First-principles data

Crystal & Space group & Case & Theory & Result \\
\hline
CHf6N2 & P-31m & (11-20) facet, 5.6 Å film & r2SCAN meta-GGA & density of states within about 0.2 eV of the Fermi level 1.028 states/eV per atom \\
MoNbW2 & Fm-3m & (110) facet, 11.2 Å film & DFT (PBEsol) & density of states within about 0.2 eV of the Fermi level 0.700 states/eV per atom \\
CoGeNi & Pmc2_1 & (100) facet, 9.4 Å film & r2SCAN+rVV10 & density of states within about 0.2 eV of the Fermi level 0.554 states/eV per atom; spin polarisation near the Fermi level -13.34 %; largest spin moment on one atom 1.748 μB \\
AuAl & I4/mcm & - & DFT (PBEsol) & density of states within about 0.2 eV of the Fermi level 0.313 states/eV per atom \\
AsLa2Pd2Si & P-6m2 & (11-20) facet, 6.4 Å film & r2SCAN+SOC & density of states within about 0.2 eV of the Fermi level 0.748 states/eV per atom \\
GeMo3Si5 & Imm2 & - & r2SCAN+SOC & density of states within about 0.2 eV of the Fermi level 0.071 states/eV per atom \\
Pt4W & I4/m & (110) facet, 13.2 Å film & r2SCAN meta-GGA & density of states within about 0.2 eV of the Fermi level 0.766 states/eV per atom \\
Hf4C3N & P4/mmm & (110) surface, 6.9 Å film & rev-vdW-DF2 & density of states within about 0.2 eV of the Fermi level 0.182 states/eV per atom \\
CoGeNb & Pnma & (100) facet, 9.4 Å film & r2SCAN meta-GGA & density of states within about 0.2 eV of the Fermi level 0.471 states/eV per atom \\
Co6Fe5Si & Immm & (001) facet, 17.7 Å film & DFT (PBEsol) & density of states within about 0.2 eV of the Fermi level 0.762 states/eV per atom; spin polarisation near the Fermi level -46.71 %; largest spin moment on one atom 2.933 μB \\
InPd8 & I4/mmm & (110) facet, 5.9 Å film & HSE06 hybrid DFT & density of states within about 0.2 eV of the Fermi level 0.611 states/eV per atom \\
As2BaPt2 & I4/mmm & (100) facet, 4.5 Å film & r2SCAN+SOC & density of states within about 0.2 eV of the Fermi level 0.775 states/eV per atom \\
B4RuW & P-6m2 & - & HSE06 hybrid DFT & density of states within about 0.2 eV of the Fermi level 0.246 states/eV per atom \\
Nb8Pt & I4/mmm & (100) facet, 9.7 Å film & r2SCAN meta-GGA & density of states within about 0.2 eV of the Fermi level 1.137 states/eV per atom \\
V3Al & P4/mmm & (110) surface, 4.3 Å film & SOGGA & density of states within about 0.2 eV of the Fermi level 1.505 states/eV per atom \\
uranium monoantimonide & Fm-3m & (001) facet, 12.2 Å film & DFT (PBEsol) & density of states within about 0.2 eV of the Fermi level 2.988 states/eV per atom; spin polarisation near the Fermi level 82.64 %; largest spin moment on one atom 2.316 μB \\